DFT results

1. NiAs-type IrSn, at 3 GPa: r2SCAN+SOC theoretical band gap 0.00 eV
2. Rb₂PdF₆ [P3̄m1]: r2SCAN theoretical band gap 2.70 eV